{"compound": "Mn2CaF6", "space_group": "#12", "method": "HSE", "calculated direct band gap [eV]": 5.83}